Calculated properties

NdCu3Fe4O12 (#204) by r2SCAN+U and HSE06 => low-frequency dielectric constant 21.2
In2AlAsSe3 (#8) by r2SCAN and r2SCAN+rVV10 => low-frequency dielectric constant 10.9
WTe2 (#187) by r2SCAN and r2SCAN+rVV10 => low-frequency dielectric constant 14.2
CsNbB2O6 (#31) by r²SCAN => low-frequency dielectric constant 9.6
C18H32MnN2O8P2 (#2) by r2SCAN+rVV10 and HSE06 => low-frequency dielectric constant 3.7
CaCrP2O7 (P-1) by r2SCAN+U and HSE06 => low-frequency dielectric constant 7.3
Ca2YSbO6 (#146) by r²SCAN => low-frequency dielectric constant 13.7
CaCuCrS3 (#11) by r2SCAN and HSE06 => low-frequency dielectric constant 14.7
InTaO4 (#109) by r²SCAN => low-frequency dielectric constant 37.6
RbPb2Br5 (I4/mcm) by r2SCAN and r2SCAN+rVV10 => low-frequency dielectric constant 29.3
NaHoSe2 (#166) by r2SCAN and r2SCAN+rVV10 => low-frequency dielectric constant 12.8
NaCrSi2O6 (#15) by r2SCAN+U and HSE06 => low-frequency dielectric constant 7.0
Zr2N2S (#164) by r²SCAN => low-frequency dielectric constant 24.0
La2ThS5 (#62) by r²SCAN => low-frequency dielectric constant 20.0
CoSeO4·5H2O (#2) by r2SCAN+U+rVV10 and HSE06 => low-frequency dielectric constant 5.4
BaAu2SiSe3S (#1) by r2SCAN and r2SCAN+rVV10 => low-frequency dielectric constant 12.4